Crystal, Case, Functional, H z-coordinate relative to the top atoms of the clean slab (positive towards vacuum) [Å], d_min(H–Mo) [Å], q_Bader(H) [e]
saddle-point configuration for an inward H hop at the Mo(111) surface, "θ_H = 1.9 atoms/nm², between the lowest energy minima in the depth ranges 0–2.15 Å and 2.15–4.3 Å", rev-vdW-DF2, -3.33, 1.76, -0.47